1. rhombohedral Mn₃FeSi₄ in R3, no. 146, point defect Au_{Fe}, 1 of 4 replaced: DFT (PBEsol) a-axis lattice constant 6.344 Å, cell parameter along the c axis 7.772 Å, average of the 13 shortest interatomic distances from the doping site 2.653 Å, atomic volume change ΔΩ/Ω0 2.379 %
2. (0001)-oriented rhombohedral NbNi₃ surface in R3̄m, no. 166, t_film = 12.8 Å: hybrid DFT (HSE06) electron work function 4.94 eV